Calculated properties

Task: estimate the PBEsol result for Ru₃ZnGe₂ [P4/mmm, #123] (at 9 GPa).
Answer: volume 12.9 Å³ per atom

Task: estimate the SevenNet-l3i5 (machine-learned potential) result for Sc₃SnN₂ [P6₃/mmc, #194].
Answer: volume 15.6 Å³ per atom

Task: estimate the PBEsol+DMFT result for RuAl₄Ni₅ [P3m1, #156].
Answer: largest lasting moment of a d shell in the paramagnet 0.366 μB, largest instantaneous moment of a d shell 1.536 μB and mass enhancement of the quasiparticles 1.910

Task: estimate the r2SCAN result for Mn2NbVO8 [P2/m].
Answer: volume 10.2 Å³ per atom

Q: What does HSE06 give for Cu₅RuAl₆ [Cmmm, #65]?
A: The lowest optical phonon at the zone centre (negative if imaginary) is 66.03 cm⁻¹.

Task: estimate the PBEsol result for Ga₂TaSbO₈ [Cmmm, #65].
Answer: bulk modulus 205 GPa

Task: estimate the GFN1-xTB (tight binding) result for Ga₄AlInN₆ [Cmmm, #65].
Answer: volume 11.4 Å³ per atom

Task: estimate the PBEsol result for ZrNbCoSi2 [I-4m2].
Answer: formation energy -0.52 eV per atom

Q: What does PBEsol give for Hg₂Cd₄S₃Se₃ [P3m1, #156] (-0.8% (0001) biaxial strain)?
A: The energy relative to the unstrained cell is 1.123 meV/atom and the mean in-plane stress, positive in tension is -0.736 GPa.

Task: estimate the SevenNet-l3i5 (machine-learned potential) result for CdSnZn₂Te₄ [Aem2, #39].
Answer: shear modulus (Hill average) 5.82 GPa, Young's modulus (Hill average) 16.34 GPa, highest zone-centre vibration of the computed cell 178.1 cm⁻¹, energy relative to the I-4 order 1.852 meV/atom, Poisson's ratio (Hill average) 0.404 and longitudinal speed of sound in a polycrystal 2.634 km/s

Task: estimate the PBEsol result for V₂Ir₅Mn [Amm2, #38].
Answer: formation energy -0.46 eV per atom

Q: What does HSE06+D3 give for In₃Ga₅Se₅S₃ [P3m1, #156] (at 0.5 GPa)?
A: The change in volume is -2.027 %.